Crystal, Symmetry, System, Method, Remark, Result
copper zinc tin selenide Cu2ZnSnSe4, I-42m, "P dopant on a Sn site, substituted fraction x = 1/4", r2SCAN, -, "lattice parameter a 5.671 angstrom; unit-cell parameter c 11.32 angstrom; doped-site bond distance d_avg, averaged over the 4 nearest neighbours 2.430 angstrom; ΔV_atom/V_atom -1.589 %"
EuCuOSe, P4/nmm, "Ce dopant on a Eu site, substituted fraction x = 1/8", PBEsol, -, "lattice parameter a 3.925 angstrom; unit-cell parameter c 8.670 angstrom; doped-site bond distance d_avg, averaged over the 4 nearest neighbours 2.177 angstrom; ΔV_atom/V_atom -0.557 %"
AgInSe2, R-3m, "Zn substituting for In, 25% Zn", PBEsol, -, "lattice parameter a 3.911 angstrom; unit-cell parameter c 19.23 angstrom; doped-site bond distance d_avg, averaged over the 6 nearest neighbours 2.719 angstrom; ΔV_atom/V_atom -2.095 %"
Ag-Al compound Ag4Al7, P1, -, r2SCAN, -, lattice parameter a 3.976 angstrom; unit cell dimension b 6.561 angstrom; unit-cell parameter c 7.400 angstrom
PtTe, R-3m, "Sn substituting for Pt, 25% Sn", r2SCAN+D3(BJ), -, "lattice parameter a 3.990 angstrom; unit-cell parameter c 20.78 angstrom; doped-site bond distance d_avg, averaged over the 6 nearest neighbours 2.885 angstrom; ΔV_atom/V_atom 4.818 %"
magnesium lanthanum antimonide Mg8LaSb6, R-3, -, r2SCAN, -, lattice parameter a 8.088 angstrom; unit-cell parameter c 21.91 angstrom
Ti-Pd-Pb compound TiPdPb, F-43m, "Al dopant on a Pb site, substituted fraction x = 1/8", r2SCAN, -, "lattice parameter a 6.234 angstrom; doped-site bond distance d_avg, averaged over the 4 nearest neighbours 2.565 angstrom; ΔV_atom/V_atom -1.607 %"
cesium mercury fluoride Cs2HgF5, P4/mmm, "Zn dopant on a Hg site, substituted fraction x = 1/4", r2SCAN, -, "lattice parameter a 6.379 angstrom; unit-cell parameter c 4.486 angstrom; doped-site bond distance d_avg, averaged over the 6 nearest neighbours 1.988 angstrom; ΔV_atom/V_atom -2.296 %"
Fe-Pt-Pd compound Fe3Pt2Pd3, P-4m2, "Zn dopant on a Pt site (next to 4 Fe and 8 Pd), dopant: Zn, 25%", PBEsol, -, "lattice parameter a 3.770 angstrom; unit-cell parameter c 7.651 angstrom; doped-site bond distance d_avg, averaged over the 12 nearest neighbours 2.691 angstrom; ΔV_atom/V_atom -0.829 %"
Cr-Co-Ni compound CrCo2Ni9, P4/mmm, "Sn dopant on a Cr site, substituted fraction x = 1/4", PBEsol, -, "lattice parameter a 3.487 angstrom; unit-cell parameter c 10.50 angstrom; doped-site bond distance d_avg, averaged over the 12 nearest neighbours 2.555 angstrom; ΔV_atom/V_atom 1.532 %"
barium lanthanum tantalum oxide Ba2LaTaO6, R-3, "Nb dopant on a Ta site, dopant: Nb, 25%", HSE06, -, "lattice parameter a 6.140 angstrom; unit-cell parameter c 14.79 angstrom; doped-site bond distance d_avg, averaged over the 6 nearest neighbours 1.996 angstrom; ΔV_atom/V_atom -0.075 %"
ordered Rb0.2K0.8F, C2/m, -, HSE06, -, lattice parameter a 12.75 angstrom; unit cell dimension b 3.841 angstrom; unit-cell parameter c 9.424 angstrom; mass per unit volume 2.785 g/cm³; average nearest-neighbour interatomic distance 2.673 angstrom; β angle of the conventional unit cell 119.5 deg
ordered ScSe0.5S0.5, R3m, -, r2SCAN, -, lattice parameter a 3.685 angstrom; unit-cell parameter c 19.40 angstrom
cubic BAs, F-43m, "Ga dopant on a B site, substituted fraction x = 1/16", r2SCAN, -, "lattice parameter a 4.844 angstrom; doped-site bond distance d_avg, averaged over the 4 nearest neighbours 2.313 angstrom; ΔV_atom/V_atom 3.630 %"
BiSeBr, -, "Sb dopant on a Se site in a sheet, substituted fraction x = 1/12", r2SCAN, -, "lattice parameter a 4.155 angstrom; height difference Δz between the highest and lowest atoms 3.876 angstrom; doped-site bond distance d_avg, averaged over the 3 nearest neighbours 3.035 angstrom; relative change in area per atom 0.046 %"
calcium copper oxide CaCu2O4, Pmna, "Cd dopant on a Cu site, substituted fraction x = 1/8", HSE06, -, "lattice parameter a 5.281 angstrom; unit cell dimension b 3.915 angstrom; unit-cell parameter c 8.429 angstrom; doped-site bond distance d_avg, averaged over the 4 nearest neighbours 2.224 angstrom; ΔV_atom/V_atom 1.204 %"
Ca2GeP2, Cmc21, -, r2SCAN, -, lattice parameter a 3.816 angstrom; unit cell dimension b 19.00 angstrom; unit-cell parameter c 6.205 angstrom
PtMn, P4/mmm, "Si substituting for Pt, 1 in 16", PBEsol, "doubtful: the run may have ended in a false, metastable or unconverged electronic or spin state", "lattice parameter a 2.707 angstrom; unit-cell parameter c 3.756 angstrom; doped-site bond distance d_avg, averaged over the 12 nearest neighbours 2.668 angstrom; ΔV_atom/V_atom -0.936 %"
Mo-Ni-Al compound MoNiAl10, R-3, -, r2SCAN, -, lattice parameter a 4.894 angstrom; unit-cell parameter c 25.96 angstrom
BaBF5, Pmn21, -, HSE06, -, lattice parameter a 5.004 angstrom; unit cell dimension b 8.608 angstrom; unit-cell parameter c 4.529 angstrom; mass per unit volume 4.139 g/cm³; average nearest-neighbour interatomic distance 1.768 angstrom; smallest interatomic separation 1.371 angstrom
indium aluminum antimonide InAl5Sb6, Pm, "Sn dopant on a Sb site (site 3 of 6), dopant: Sn, 16.7%", r2SCAN, -, "lattice parameter a 7.689 angstrom; unit cell dimension b 4.374 angstrom; unit-cell parameter c 10.88 angstrom; doped-site bond distance d_avg, averaged over the 4 nearest neighbours 2.713 angstrom; ΔV_atom/V_atom 0.247 %"
AlB2P3, P3m1, "Si dopant on a P site (site 4 of 6), substituted fraction x = 1/18", r2SCAN, -, lattice parameter a 3.367 angstrom; unit-cell parameter c 17.50 angstrom; mean dopant–nearest-neighbour distance 1.990 angstrom; ΔV_atom/V_atom -0.335 %
VRh2, -, "(100) film, about 10 Å thick", PBEsol, -, lattice parameter a 4.072 angstrom; unit cell dimension b 7.655 angstrom; average nearest-neighbour interatomic distance 2.473 angstrom; height difference Δz between the highest and lowest atoms 9.541 angstrom
Sr4Sn4O11, Pm, "Si substituting for Sn (5-fold site), 1 in 8", r2SCAN, -, "lattice parameter a 5.888 angstrom; unit cell dimension b 7.914 angstrom; unit-cell parameter c 5.817 angstrom; doped-site bond distance d_avg, averaged over the 5 nearest neighbours 1.906 angstrom; ΔV_atom/V_atom 1.910 %"
iridium nickel silicide IrNi3Si4, R3, -, r2SCAN, -, lattice parameter a 6.424 angstrom; unit-cell parameter c 7.861 angstrom
Mg-Ga-Sn compound Mg9GaSn2, P4/mmm, "Al dopant on a Sn site, substituted fraction x = 1/8", r2SCAN, -, "lattice parameter a 4.396 angstrom; unit-cell parameter c 13.24 angstrom; doped-site bond distance d_avg, averaged over the 12 nearest neighbours 3.093 angstrom; ΔV_atom/V_atom -0.493 %"
Co-Pt-Ni compound Co4Pt5Ni, P4/mmm, "Mn dopant on a Co site (site 2 of 2), dopant: Mn, 25%", r2SCAN, -, "lattice parameter a 2.721 angstrom; unit-cell parameter c 18.37 angstrom; doped-site bond distance d_avg, averaged over the 12 nearest neighbours 2.732 angstrom; ΔV_atom/V_atom 2.309 %"
indium gallium phosphide In5Ga2P7, P1, -, r2SCAN, -, lattice parameter a 4.076 angstrom; unit cell dimension b 7.055 angstrom; unit-cell parameter c 12.29 angstrom
Sc-Au-Cu-Ga compound Sc4AuCu2Ga, R-3m, "Zn dopant on an Au site, substituted fraction x = 1/4", r2SCAN, -, "lattice parameter a 4.667 angstrom; unit-cell parameter c 22.88 angstrom; doped-site bond distance d_avg, averaged over the 8 nearest neighbours 2.846 angstrom; ΔV_atom/V_atom -0.331 %"
Zr-Ag-Sn compound ZrAg2Sn, Fm-3m, -, r2SCAN, -, lattice parameter a 6.808 angstrom; mass per unit volume 8.959 g/cm³; average nearest-neighbour interatomic distance 2.948 angstrom; Ag–neighbour distance averaged over the 8 closest atoms 2.948 angstrom
Ag-Zn-Ga compound AgZnGa, P3m1, -, r2SCAN, -, lattice parameter a 2.941 angstrom; unit-cell parameter c 6.509 angstrom; mass per unit volume 8.274 g/cm³; average nearest-neighbour interatomic distance 2.719 angstrom; smallest interatomic separation 2.707 angstrom
BaMgZn2, R-3m, -, r2SCAN, -, lattice parameter a 4.636 angstrom; unit-cell parameter c 17.88 angstrom